Computed values

crystal, space group, case, theory, remark, result
cesium lithium bismuth antimonide (Cs2Li4BiSb), Pmm2, -, PBEsol+D3(BJ)+SOC, -, shear modulus (Hill average) 11.06 GPa; Young's modulus (Hill average) 27.76 GPa; Poisson's ratio (Hill average) 0.255; longitudinal speed of sound in a polycrystal 2.751 km/s; transverse speed of sound in a polycrystal 1.579 km/s
MgBiSe2Br, C2/m, -, PET-OMat-S (machine-learned potential), -, shear modulus (Hill average) 14.78 GPa; Young's modulus (Hill average) 37.06 GPa; Poisson's ratio (Hill average) 0.254; longitudinal speed of sound in a polycrystal 2.811 km/s; transverse speed of sound in a polycrystal 1.615 km/s; elastic Debye temperature 176.7 K
MgSO4, Cmcm, at 5 GPa, r²SCAN, -, shear modulus (Hill average) 67.78 GPa; Young's modulus (Hill average) 167.2 GPa; Poisson's ratio (Hill average) 0.233; longitudinal speed of sound in a polycrystal 7.756 km/s; transverse speed of sound in a polycrystal 4.574 km/s
Ti-Cu-In compound Ti2CuIn, P4/mmm, -, PET-OMat-S (machine-learned potential), -, shear modulus (Hill average) 35.75 GPa; Young's modulus (Hill average) 95.86 GPa; elastic constant C11 130.9 GPa; elastic constant C12 68.82 GPa; elastic constant C13 92.51 GPa; elastic constant C33 146.0 GPa
strontium aluminum oxide (Sr2Al2O5), C2/m, -, PBEsol, -, shear modulus (Hill average) 67.30 GPa; Young's modulus (Hill average) 169.1 GPa; Poisson's ratio (Hill average) 0.256; longitudinal speed of sound in a polycrystal 6.747 km/s; transverse speed of sound in a polycrystal 3.863 km/s
scandium yttrium gallium nitride (ScY3Ga2N6), P3m1, -, MACE-MPA-0+D3(BJ) (machine-learned potential), -, shear modulus (Hill average) 35.54 GPa; Young's modulus (Hill average) 96.13 GPa; elastic constant C11 154.1 GPa; elastic constant C12 90.90 GPa; elastic constant C13 92.27 GPa; elastic constant C33 123.6 GPa
strontium lutetium iron oxide (Sr2LuFeO6), Fm-3m, -, HSEsol, not the ground state, shear modulus (Hill average) 89.10 GPa; Young's modulus (Hill average) 227.5 GPa; elastic constant C11 338.6 GPa; elastic constant C12 85.40 GPa; elastic constant C44 70.21 GPa; largest spin moment on one atom 2.674 μB
Ga5NAs4, I-4m2, -, PBEsol, -, shear modulus (Hill average) 45.67 GPa; Young's modulus (Hill average) 115.3 GPa; elastic constant C11 150.4 GPa; elastic constant C12 37.99 GPa; elastic constant C13 58.12 GPa; elastic constant C33 117.4 GPa
iron bismuth telluride (FeBiTe), P21/c, -, PET-OMat-S (machine-learned potential), -, shear modulus (Hill average) 52.66 GPa; Young's modulus (Hill average) 131.6 GPa; Poisson's ratio (Hill average) 0.250; longitudinal speed of sound in a polycrystal 3.990 km/s; transverse speed of sound in a polycrystal 2.305 km/s; elastic Debye temperature 272.2 K
Ba-Mg-In compound BaMgIn2, Fm-3m, -, PBEsol, -, shear modulus (Hill average) 6.17 GPa; Young's modulus (Hill average) 17.51 GPa; elastic constant C11 54.15 GPa; elastic constant C12 26.19 GPa; elastic constant C44 3.31 GPa; Poisson's ratio (Hill average) 0.418
scandium niobium oxide (ScNbO4), C2/m, -, PBEsol, -, shear modulus (Hill average) 51.72 GPa; Young's modulus (Hill average) 140.4 GPa; Poisson's ratio (Hill average) 0.357; longitudinal speed of sound in a polycrystal 7.524 km/s; transverse speed of sound in a polycrystal 3.545 km/s
W-Au-Pd compound W2AuPd3, Pmm2, -, PET-MAD-S 1.6 (machine-learned potential), -, shear modulus (Hill average) 92.76 GPa; Young's modulus (Hill average) 245.5 GPa; Poisson's ratio (Hill average) 0.323; longitudinal speed of sound in a polycrystal 4.715 km/s; transverse speed of sound in a polycrystal 2.409 km/s; elastic Debye temperature 323.6 K